We ran r2SCAN on HSE06 geometries on the Ga<sub>Al</sub>-Zn<sub>Al</sub> complex in wurtzite AlN (charge +1, spin 1, about Cs symmetry, nucleus: Al with 4 N at 1.87 to 1.91 Å, 1.91 Å from the atom with the most spin, mean of 2 alike) (remark: the isotropic part lacks core polarization) and found that its a<sub>iso</sub>(²⁷Al) is -10.2 MHz and its ²⁷Al dipolar hyperfine coupling b (A<sub>∥</sub> = a<sub>iso</sub> + 2b) is 0.46 MHz.
When Mn_1 on clean ZrN(100) (no reaction with the surface) is calculated with RPBE (remark: the same calculation in r2SCAN+rVV10 missed its lab check), the −E<sub>ads</sub>, relative to the free atom (positive for stable adsorption) is 1.47 eV.
We ran r2SCAN+rVV10 on B+Gd co-substituted AlN in the zinc blende structure (cation site fractions: B 4.17%, Gd 4.17%) (stress-free, Al<sub>44</sub>B<sub>2</sub>Gd<sub>2</sub>N<sub>48</sub> SQS supercell, one configuration) and found that its N effective coordination number is 3.8 and its average first-shell bond length of N is 1.880 Å.
We ran ωB97M-V//ωB97X-D3(BJ) on the gas-phase dissociative ionization e⁻ + SiMe3(hfac) → SiMe3 + hfac⁺ (rearranged) + 2 e⁻ (hfac: hexafluoroacetylacetonato) (remark: not checked against measurements) and found that its E<sub>th</sub> (thermochemical, 0 K) is 14.69 eV.
When a gain peak (mostly the umbrella of CH3 bonded to Al) in the infrared difference spectrum (after less before, reacting groups only, field normal to the surface, 20 cm-1 line width) of the step O-SiMe3* + Al2Me6 → O-Al2Me5* + SiMe4 (earlier: SiMe3(NMe2) binds at O-H and loses NMe2 as HNMe2) on α-cristobalite SiO<sub>2</sub>(101) with a single-silanol density of 4.9 nm⁻² (1.6 nm² surface cell) is calculated with r2SCAN+rVV10 (remark: such values missed their lab check in r2SCAN+rVV10; the product may have lower forms), the harmonic normal-mode frequency is 1219 1/cm.
We ran r2SCAN+rVV10 on a Mo atom (in ClMoO2; bonded to 2 O and Cl, and to Si of the surface) of reacted MoO2Cl2 (split into ClMoO2 (on Si) and Cl (on Si)) on adsorbate-free Si(111) (2×2) surface with adatoms and rest atoms (adsorbate coverage of 0.65 per nm²) (remark: the real surface's full reconstruction is left out; other products may be lower) and found that its shortest Mo–O bond length is 1.91 Å, its longest Mo–O bond is 1.94 Å, its r(Mo-Cl) is 2.27 Å, its adsorbate–substrate bond distance d(Mo–Si) is 2.47 Å and its vertical offset Δz from the highest non-H atom of the pre-adsorption surface is 1.0 Å.
When the reaction N-SiH2(NH2)* + NH3 → N-SiH(NH2)2* + H2 (co-reactant's ligand exchange; following N-H* + SiH2(NEt2)2 → N-SiH2(NEt2)* + HNEt2 and then N-SiH2(NEt2)* + NH3 → N-SiH2(NH2)* + HNEt2; the grafted Si is bonded to one NH of the surface) on β-Si<sub>3</sub>N<sub>4</sub>(0001) with respective NH<sub>2</sub> and NH surface densities of 6.0 and 6.0 nm⁻² (cell area 1.50 nm²) is calculated with HSE06-D3(BJ)//r2SCAN+rVV10 with a CCSD(T) cluster correction (remark: r2SCAN+rVV10 missed its lab check on barriers), the transition-state energy above the adsorbed reactants is 1.58 eV, the TS energy relative to isolated reactants is 1.19 eV and the activation barrier for the reverse reaction, starting from the adsorbed products is 1.76 eV.
When Mo diffusion along the coincidence interface of Rh(111) with O-terminated α-quartz SiO2(0001) (matched at 13:4 surface cells, rotated by 13.9°, SiO2 strained by -1.5% and -1.5%) is calculated with DFT (PBEsol) (remark: the same calculation in r2SCAN missed its lab check; an idealized interface), the energy of substitutional Mo above the most favourable Mo configuration there is 0.02 eV and the energy of the Mo–vacancy complex on Rh sites above the most stable Mo configuration there is 0.00 eV.
When gaseous Mg(OH)(acac) (name: (acetylacetonato)(hydroxo)magnesium) is calculated with binary-encounter-Bethe (BEB) theory on Hartree-Fock orbitals with an ωB97M-V threshold (remark: not checked against measurements), the E(σ<sub>max</sub>) for electron-impact ionization is 84 eV.
When polar orthorhombic (Pca21) ZrO2 with La on 12.5% of the cation sites and Mo on 6.25% of the cation sites (stress-free, one quasi-random Zr26La4Mo2O64 cell) is calculated with r2SCAN+rVV10 (remark: not checked against measurements), the a-axis length is 5.355 Å, the b-axis lattice parameter is 5.145 Å and the c-axis lattice constant is 5.158 Å.
When a Ga atom (with a share of the trapped electrons; neighbours O at 1.88, 1.93 and 1.96 Å; nearest metal Zn at 2.65 Å; 1.74 Å from the defect) at an O vacancy holding one H (charge -1; as H on metal; the missing O was bonded to 1 In, 1 Ga and 1 Zn; nearest metals Zn at 1.7 Å, Ga at 1.7 Å, In at 2.3 Å, In at 2.8 Å and Zn at 3.2 Å) in amorphous 2:1:3 indium-gallium-zinc oxide is calculated with r2SCAN ΔSCF (remark: not checked against measurements; a learned potential made the glass; it may ionize in a larger cell; metals trap two of the electrons, and in HSE06 such forms are almost never as stable as charge +1; without the cell's charged background, about 0.2 eV higher per unit of positive charge), the Ga 2p core-level shift (CLS) from the mean Ga binding energy in the pristine film is -0.87 eV.
When F on O's site next to Y on Zr's site in monoclinic ZrO2 (P21/c) (charge +1, spin 1/2, on the O site with 3 Zr at a mean 2.09 Å, about C1 symmetry, nucleus: O with 2 Zr at 2.16 to 2.18 Å and 1 Y at 2.40 Å, with the most spin) is calculated with r2SCAN on HSE06 geometries (remark: in a test radical the isotropic part was over 25% off the all-electron value), the Fermi contact hyperfine coupling a<sub>iso</sub> of ¹⁷O is -79.6 MHz and the ¹⁷O anisotropic HFCC A<sub>aniso</sub> (A∥ = A<sub>iso</sub> + 2A_aniso) is -102 MHz.
When a C<sub>Ga</sub> center in ordered Ga<sub>0.25</sub>Al<sub>0.75</sub>P (P-43m, No. 215) (ordered alloy) is calculated with r2SCAN with HSE06 band edges (remark: a charge may not be stable; such peaks were too low in GaN; this method missed its lab check on levels), the photoluminescence peak energy for radiative recombination of a valence-band hole with the defect in charge state 0 is 1.48 eV.
We ran DD-PBE0 on HSE06 geometries on vanadium (V, which isn't a vacancy) on Si's site next to interstitial H in 4H-SiC (P63mc) (4H polytype, charge 0, spin 1, on the quasi-cubic site of Si, about Cs symmetry, nucleus: C with 3 Si at 1.84 to 1.85 Å and 1 V at 2.00 Å, 2.0 Å from the atom with the most spin) and found that its carbon-13 contact hyperfine coupling is -10.2 MHz, its ¹³C anisotropic hyperfine parameter b (A∥ = a + 2b) is 1.42 MHz and its net spin within the atom's Voronoi cell is 0.003 electrons.
We ran rev-vdW-DF2 on substitutional Ge at the Ti site 4.6 Å below the Si/Ti-terminated C54-TiSi<sub>2</sub>(131) surface (a < b < c setting) and found that its height of Ge relative to the top atomic plane of the clean surface is -4.51 Å, its distance of Ge from the ideal lattice position is 0.15 Å, its distance between Ge and the closest Si atom is 2.58 Å, its distance between Ge and the closest Ti atom is 3.13 Å, its Ge Bader charge is -0.10 e and its largest atomic displacement in the host lattice is 0.29 Å.
When the reaction Si2H6* → 2 SiH3* on Si-terminated CoSi2(111) precovered with 6.3 CH2CHCH2 per nm² (1.12 nm² cell) is calculated with rev-vdW-DF2 (remark: this method missed its lab check on clean surfaces' barriers; the surface itself rearranges; the search may have missed a lower arrangement of the layer; no saddle, and the path may rise further), the barrier along the proposed path, relative to the adsorbed reactant is 2.88 eV and the E<sub>max</sub>(proposed path) − E(gas-phase reactant) is 2.51 eV.
When a Cd<sub>Hf</sub> center in t-HfO<sub>2</sub> is calculated with r2SCAN with HSE06 band edges, the zero-phonon energy for electron capture at a centre of charge 0 is 4.45 eV, the relaxation energy E<sub>rel</sub> (electron capture, initial charge 0) is 3.61 eV, the mean phonon energy of the q → q − 1 electron-capture transition with q = 0 is 75 meV and the classical nonradiative multiphonon (NMP) barrier for electron capture in charge state 0 is 0.05 eV.
We ran DFT (r2SCAN) on Si on Zn's site next to a vacancy of O in wurtzite ZnO (P63mc) (net spin 1 μB at charge +3 and 0 μB at charge +2) (remark: one charge is never the lowest (negative U); the pair isn't bound at some charges; such barriers missed their lab check, and real ones can be far lower) and found that its Marcus electron-capture barrier, q = +3 is 0.01 eV, its classical hole trapping barrier from configuration-coordinate potential energy curves, defect charge +2 before capture is 0.12 eV and its hole capture barrier from Marcus theory (initial charge state +2) is 0.11 eV.
We ran PBE0-D3(BJ)/SMD//B3LYP-D4 on the cleavage of the Al–P bond by H<sub>3</sub>PO<sub>4</sub> in water for the Al(OH)<sub>2</sub>(H<sub>2</sub>O)-PH<sub>2</sub> cluster model of AlP (microsolvated by 3 extra waters, 1 mol/L etchant, metal binds the entering ligand first) (remark: this method missed its lab check; in ωB97M-V/SMD it lies below a neighboring minimum, so is no barrier from that side; includes the metal's uptake of water; the metal may hold too few waters) and found that its Gibbs free energy difference ΔG at 25 °C of transition state 1 (Al-O formation accompanied by H transfer) with respect to the sum of the isolated reactants is -5.9 kJ/mol, its ΔG‡ of TS2 (3 H transfers) measured from the separated reactants at 25 °C is -7.9 kJ/mol and its ΔG(isolated reactants → Al–P cleavage TS4) at 25 °C is -85.1 kJ/mol.
We ran LC-ωPBE-D3(BJ)/SMD//B3LYP-D4 with no outer waters on the aqueous equilibrium [Au(C2H3N3)(H2O)]⁺ + C2H3N3 ⇌ [Au(C2H3N3)2]⁺ + H2O (ligand, in any protonation state: 1,2,4-triazole) (remark: the same calculation in ωB97M-V/SMD missed its lab check; the method's mean absolute error on like measurements is 10.4 log units) and found that its decadic logarithm of the complexation constant at 25 °C is 9.4.
We ran DFT (r2SCAN) on a Cu<sub>Si</sub> center in IrSi (Pnma, No. 62) (remark: not checked against measurements) and found that its solution energy of Cu relative to bulk Cu and bulk Si is 2.65 eV.
When the reaction CH3CH2CH2* → CH3CH2CH* + H* on Mo/Si-terminated tetragonal MoSi2(110) is calculated with harmonic transition-state theory on r2SCAN+rVV10//rev-vdW-DF2 (remark: the same calculation in rev-vdW-DF2 missed its lab check on barriers), the log10 k<sub>fwd</sub> (s⁻¹) at 200 °C is 7.6, the log10 k<sub>fwd</sub> (s⁻¹) at 300 °C is 8.6, the log10 k<sub>fwd</sub> (s⁻¹) at 400 °C is 9.3 and the common logarithm of the rate constant of the back reaction in s⁻¹ per site, at 300 °C and unit coverages is 5.9.
We ran DFT (r2SCAN) on an O atom (bonded to 3 In and 1 Zn; 2.72 Å from the defect) at an O vacancy (charge 0; the missing O was bonded to 1 In, 1 Ga and 2 Zn; nearest metals Ga at 1.3 Å, Zn at 1.8 Å, Zn at 1.9 Å, In at 2.4 Å and In at 3.3 Å) in amorphous In-Ga-Zn oxide (In:Ga:Zn = 2:3:1) (remark: such values missed their lab check; a learned potential made the glass; the sign means little, as η is near 1) and found that its ¹⁷O quadrupolar coupling constant C_Q is 1.82 MHz and its electric field gradient asymmetry parameter is 0.97.
When a neutral C atom on Sb's site in clean InSb (110) facet (1.80 nm² supercell) is calculated with rev-vdW-DF2//r2SCAN+rVV10 (remark: r2SCAN+rVV10 missed its lab check), the segregation energy from the sixth atomic layer to the top atomic layer, negative if favourable is 0.54 eV, the segregation energy from the 6th to the 2nd atomic layer, negative if favorable is -0.07 eV, the 6th-to-3rd-layer segregation energy, negative when segregation is favoured is 0.12 eV and the segregation energy from the sixth to the fourth atomic layer, negative if favourable is -0.03 eV.
When a (111) superlattice composed of the perovskites SrTiO<sub>3</sub> and BaZrO<sub>3</sub> (2 and 2 cation planes alternating, σ = 0, space group P1, pseudocubic a ≤ b ≤ c, monodomain, T = 0 K, strain held fixed) is calculated with DFT (LDA) (remark: the same calculation in r2SCAN+rVV10 missed its lab check; functionals disagree on how polar it is; the cell is polar, so this may be a frozen ferroelectric's response; omits the quantum motion that keeps real SrTiO3 non-polar), the k value normal to the layers between fields of ±1 MV/cm is 96.6, the ΔP(1 MV/cm) normal to the layers, stiffer sense is 8.39 μC cm⁻², the stored energy density at 1 MV/cm applied perpendicular to the layers, stiffer field sense is 4.19 J/cm³, the P<sub>ind</sub> at 1 MV/cm along the stacking direction, softer sense is 8.54 μC cm⁻² and the electrostatic energy density at a field of 1 MV/cm normal to the layers (softer sense) is 4.27 J/cm³.
When vacancy-mediated rhenium diffusion in NiAl (Pm-3m, No. 221) (substitutional on the Ni site, paired with V_Ni) is calculated with optB86b-vdW on r2SCAN geometries (remark: not checked against measurements; activation energies built on it missed their lab check), the activation energy for migration in three dimensions is 3.40 eV and the energy of the highest solute–vacancy exchange transition state above the lowest-energy solute–vacancy pair is 3.40 eV.
We ran DFT (r2SCAN) on the N<sub>O</sub>-P<sub>Si</sub> complex in zircon (ZrSiO<sub>4</sub>) (q = 0) and found that its q<sub>Bader</sub>(O) for one atom 4.8 Å from the defect center is -1.49 e.
When a Ga atom (bonded to 4 O; 3.84 Å from the defect) at an O vacancy with one H 2.4 Å away (charge -1; as H on metal; the missing O was bonded to 2 Ga and 1 Zn; the metals nearest to the vacant site are Ga at 1.5 Å, Zn at 1.7 Å, Ga at 2.1 Å, Ga at 2.6 Å and Ga at 2.9 Å) in amorphous Ga-Zn oxide (Ga:Zn = 5:1) is calculated with LAK on r2SCAN geometries (remark: such values missed their lab check; a learned potential made the glass; metals trap two of the electrons), the nuclear quadrupole coupling constant C_Q of ⁷¹Ga is -11.9 MHz.
We ran HSE06 on r2SCAN geometries on an In atom (with a share of the trapped electrons; neighbours O at 2.16, 2.19, 2.24 and 2.27 Å; nearest metal In at 2.84 Å; 2.75 Å from the defect) at interstitial H (charge -1; as a hydroxyl; nearest metals Zn at 2.5 Å, Zn at 2.6 Å, In at 2.7 Å, In at 2.8 Å and In at 3.1 Å) in amorphous In-Ga-Zn oxide (In:Ga:Zn = 1:3:6) (remark: such values missed their lab check, which had only other elements; a learned potential made the glass; metals trap two of the electrons, and in HSE06 such forms are almost never as stable as charge +1) and found that its nuclear quadrupole interaction constant C_Q(¹¹⁵In) is 338 MHz and its electric field gradient asymmetry parameter is 0.81.
We ran optB88-vdW//rev-vdW-DF2 on CH<sub>3</sub>OH* → CH<sub>3</sub>O* + H* on Rh(211) at an hfac precoverage of 1.7 nm⁻² (1.78 nm² cell, hfac: hexafluoroacetylacetonate) (remark: not checked against measurements; the layer has a lower arrangement that the search missed; the search may have missed a lower arrangement of the layer) and found that its reaction energy at infinite separation of the adsorbed species is -0.10 eV.
We ran DD-r2SCAN on the Ca<sub>Ga</sub>-Mg<sub>Ga</sub> complex in hexagonal GaN (lowest-energy configuration for each charge state) (remark: the pair may not be bound; not checked against measurements) and found that its trap level E<sub>t</sub> − E<sub>v</sub> (2-/1-) is 1.61 eV, its pressure coefficient of the (-1/-2) charge transition level with respect to the valence band edge is 5 meV/GPa and its rate of change with pressure of E<sub>C</sub> − E<sub>T</sub> for the (-1/-2) level is 33 meV/GPa.
When the reaction NH3(g) + CH3* → NH2* + CH4(g) (exchange with a surface group; the molecule's H atom bonds to the surface group's C atom, and the rest of the molecule stays on the surface) at a surface Ga atom on otherwise bare Al<sub>0.5</sub>Ga<sub>0.5</sub>N(10-10) (H bonded to a neighbouring N, A = 1.27 nm² per cell) is calculated with r2SCAN+rVV10 (remark: not checked against measurements; a higher saddle may lie on the way; one random arrangement of the alloy; the barrier may be largely the molecule's release from another site; the saddle covers only a later part of the step; the saddle covers only part of the step), the E<sub>a</sub>,rev (from adsorbed products) is 0.56 eV.